amorphous multicomponent oxide with In, Ga and Zn cations in a mole ratio of 1:3:6, Zn atom (neighbours O at 2.00, 2.04 and 2.10 Å; H at 1.64 Å; nearest metal Zn at 2.62 Å; 1.64 Å from the defect) at interstitial H (charge -1; as H on metal; nearest metals Zn at 1.6 Å, Zn at 1.7 Å, Zn at 2.9 Å, Zn at 3.1 Å and Zn at 3.2 Å)
functional: HSE06 on r2SCAN geometries
remark: such values missed their lab check; a learned potential made the glass; usually not the lowest form at this charge; includes a lasting rearrangement of the glass
quadrupole coupling C_Q of ⁶⁷Zn: -26.4 MHz
field-gradient asymmetry η: 0.71

amorphous In-Zn-O with In:Zn = 1:3, Zn atom (bonded to 3 O and 1 H; to 3 O without the defect; 1.66 Å from the defect) at interstitial H (charge -1; as H on metal; nearest metals Zn at 1.6 Å, Zn at 1.7 Å, Zn at 2.0 Å, Zn at 2.6 Å and Zn at 3.4 Å)
functional: r2SCAN meta-GGA
remark: such values missed their lab check; a learned potential made the glass; usually not the lowest form at this charge
quadrupole coupling C_Q of ⁶⁷Zn: 13.4 MHz
field-gradient asymmetry η: 0.87

amorphous Ga-Zn oxide (Ga:Zn = 1:5), Zn atom (bonded to 4 O; 3.67 Å from the defect) (the higher in coupling of 2 such) at an O vacancy (charge +2; the missing O was bonded to 2 Ga and 1 Zn; nearest metals Ga at 1.9 Å, Zn at 2.2 Å, Zn at 3.3 Å, Zn at 3.5 Å and Zn at 3.5 Å)
functional: HSE06 on r2SCAN geometries
remark: such values missed their lab check; a learned potential made the glass; includes a lasting rearrangement of the glass
quadrupole coupling C_Q of ⁶⁷Zn: 20.1 MHz

amorphous Ga-Zn-O with Ga:Zn = 1:2, Zn atom (bonded to 4 O; 2.86 Å from the defect) at interstitial H (charge -1; as H on metal; nearest metals Ga at 1.6 Å, Zn at 2.9 Å, Zn at 3.1 Å, Ga at 3.2 Å and Zn at 3.4 Å)
functional: LAK on r2SCAN geometries
remark: such values missed their lab check; a learned potential made the glass; usually not the lowest form at this charge
quadrupole coupling C_Q of ⁶⁷Zn: 23.0 MHz

amorphous Ga-Zn-O with Ga:Zn = 1:1, Zn atom (bonded to 4 O; 3.53 Å from the defect) at interstitial H (charge -1; as a hydroxyl; nearest metals Zn at 2.4 Å, Zn at 2.5 Å, Ga at 2.6 Å, Ga at 2.7 Å and Zn at 2.7 Å)
functional: LAK on r2SCAN geometries
remark: such values missed their lab check; a learned potential made the glass; metals trap two of the electrons; includes a lasting rearrangement of the glass
quadrupole coupling C_Q of ⁶⁷Zn: 12.8 MHz

amorphous multicomponent oxide with In, Ga and Zn cations in a mole ratio of 1:1:4, Zn atom (bonded to 4 O; 2.35 Å from the defect) at interstitial H (charge -1; as H on metal; nearest metals In at 1.8 Å, In at 2.1 Å, Zn at 2.2 Å, Zn at 2.4 Å and Zn at 3.2 Å)
functional: HSE06 on r2SCAN geometries
remark: such values missed their lab check; a learned potential made the glass; usually not the lowest form at this charge
quadrupole coupling C_Q of ⁶⁷Zn: -19.6 MHz

amorphous In-Zn-O with In:Zn = 1:1, Zn atom (bonded to 4 O; 3.52 Å from the defect) at an O vacancy (charge 0; the missing O was bonded to 1 In and 2 Zn; nearest metals Zn at 1.4 Å, Zn at 1.7 Å, In at 1.9 Å, Zn at 3.4 Å and Zn at 3.5 Å)
functional: r2SCAN meta-GGA
remark: such values missed their lab check; a learned potential made the glass
quadrupole coupling C_Q of ⁶⁷Zn: 24.2 MHz
field-gradient asymmetry η: 0.72

amorphous In-Zn-O with In:Zn = 1:2, Zn atom (bonded to 3 O and 1 H; to 5 O without the defect; 1.71 Å from the defect) at an O vacancy holding one H (charge -1; as H on metal; the missing O was bonded to 1 In and 3 Zn; nearest metals Zn at 1.9 Å, Zn at 2.1 Å, In at 2.3 Å, Zn at 2.4 Å and Zn at 2.8 Å)
functional: HSE06 on r2SCAN geometries
remark: such values missed their lab check; a learned potential made the glass; it may ionize in a larger cell; metals trap two of the electrons, and in HSE06 such forms are almost never as stable as charge +1
quadrupole coupling C_Q of ⁶⁷Zn: -19.6 MHz

amorphous In-Ga-Zn oxide (In:Ga:Zn = 2:1:1), Zn atom (bonded to 4 O; 2.62 Å from the defect) at interstitial H (charge -1; as a hydroxyl; nearest metals Zn at 2.6 Å, In at 2.7 Å, In at 3.0 Å, In at 3.1 Å and In at 3.1 Å)
functional: LAK on r2SCAN geometries
remark: such values missed their lab check; a learned potential made the glass; metals trap two of the electrons, and in HSE06 such forms are almost never as stable as charge +1; includes a lasting rearrangement of the glass
quadrupole coupling C_Q of ⁶⁷Zn: 18.5 MHz

amorphous multicomponent oxide with In, Ga and Zn cations in a mole ratio of 3:1:2, Zn atom (bonded to 4 O; 3.56 Å from the defect) at an O vacancy with one H 2.8 Å away (charge -1; as H on metal; the missing O was bonded to 1 In, 1 Ga and 2 Zn; the metals nearest to the vacant site are Ga at 1.5 Å, In at 1.8 Å, Zn at 2.7 Å, Zn at 2.9 Å and Zn at 3.0 Å)
functional: r2SCAN meta-GGA
remark: such values missed their lab check; a learned potential made the glass; it may ionize in a larger cell; metals trap two of the electrons, and in HSE06 such forms are almost never as stable as charge +1; the sign means little, as η is near 1
quadrupole coupling C_Q of ⁶⁷Zn: -26.1 MHz
field-gradient asymmetry η: 0.97

amorphous multicomponent oxide with In, Ga and Zn cations in a mole ratio of 5:1:6, Zn atom (bonded to 4 O; 3.92 Å from the defect) at an O vacancy with one H 3.2 Å away (charge -1; as H on metal; the missing O was bonded to 1 In, 1 Ga and 1 Zn; the metals nearest to the vacant site are In at 1.7 Å, In at 2.0 Å, In at 2.3 Å, Zn at 2.3 Å and Zn at 3.7 Å)
functional: HSE06 on r2SCAN geometries
remark: such values missed their lab check; a learned potential made the glass; the structure isn't a minimum in HSE06; metals trap two of the electrons, and in HSE06 such forms are almost never as stable as charge +1
quadrupole coupling C_Q of ⁶⁷Zn: -19.2 MHz

amorphous Ga-Zn-O with Ga:Zn = 5:1, Zn atom (bonded to 4 O at 1.93 to 2.05 Å), defect-free quenched configuration #4
functional: r2SCAN with semicore states
remark: such values missed their lab check; a learned potential made the glass
quadrupole coupling C_Q of ⁶⁷Zn: -10.3 MHz